crystal  symmetry  case  functional  result
HfPtS4  P1  at 6 GPa  r²SCAN0  computed band gap 1.95 eV
AlGa4PAs4  R3m  -  r²SCAN-L  reciprocal of the direction-averaged inverse hole effective mass 0.165 m0